Computed values

diamond cubic Si (space group Fd-3m), C on Si's site next to Zn on Si's site, charge -2, C3v symmetry
functional: RPBE at r2SCAN's lattice
average C–Si bond length (3 bonds of the defect C, 64-site supercell, single k-point): 1.948 Å

amorphous oxide with a metal composition of In:Ga:Zn = 3:1:2, O atom (bonded to 3 In and 1 Zn at 1.99 to 2.31 Å), defect-free, quenched sample 1
functional: r2SCAN with semicore states
remark: such values missed their lab check; a learned potential made the glass
¹⁷O quadrupole coupling constant (C_Q): -1.43 MHz

Rb2LaNb2O7 (space group Cmcm), r2SCAN structure, axes c < b < a
functional: LAK
(ρ₀λ)_a, constant mean free path: 293000 ×10⁻¹⁶ Ω m²
ρ₀λ product along b (constant mean free path approximation): 33.7 ×10⁻¹⁶ Ω m²
ρλ along the c axis at constant λ: 32.1 ×10⁻¹⁶ Ω m²
resistivity-mean free path product ρλ in the constant-λ approximation (from the orientationally averaged conductivity): 49.3 ×10⁻¹⁶ Ω m²

solid C4H16B2N2 (SMILES C[N+]1(C)[BH2-][N+](C)(C)[BH2-]1), molecular crystal, space group P-1, 1 formula unit per primitive cell
functional: r2SCAN-D4//rev-vdW-DF2
remark: the same calculation in rev-vdW-DF2 missed its lab check on differences between like compounds
electronic energy change on sublimation (no vibrational terms): 65.5 kJ/mol
Δ_subH at 298 K: 60.4 kJ/mol
D4 dispersion contribution to the static sublimation energy: 37.1 kJ/mol